Calculated properties

At the r2SCAN+rVV10 level, tricarbonyl(trimethylenemethane)ruthenium adsorbed on rutile SnO2(110), hydroxylated (terminal OH: 4.7 nm⁻², bridging OH: 4.7 nm⁻²) (simulation cell cross-section 1.29 nm²) (remark: sensitive to the slab's thickness) shows a closest approach of the molecule's C to any surface H atom of 2.52 angstrom and a sum of the Bader net atomic charges over the adsorbed molecule of 0.00 e. At the r2SCAN+rVV10 level, bis(ethylcyclopentadienyl)ruthenium adsorbed on a full inhibitor layer of (3-aminopropyl)triethoxysilane (bound by APTES → SiC9H22NO3* + H*; 1.7 per nm²), less one molecule per cell, on non-crystalline Si3N4 with 4.3 surface NH2 and 4.3 surface NH per square nanometer (simulation cell cross-section 1.16 nm²) (remark: one patch of a glass that a learned potential made; the slab has a lower form) shows a closest approach of the molecule's C to any surface H atom of 2.38 angstrom, an elevation of the precursor's Ru above the highest non-hydrogen atom of the undisturbed layer of -3.5 angstrom and a sum of the Bader net atomic charges over the adsorbed molecule of 0.01 e.